Computed values

When a Mg-for-In substitution (12-fold site) in rhombohedral NiIn4 (R-3m, #166) (1 in 28) is calculated with r²SCAN (remark: doubtful: the cells may differ in a second way, such as a distortion that only some of them made, so their differences needn't come from the stated change), the density of states within about 0.4 eV of the Fermi level is 0.417 states/eV per atom.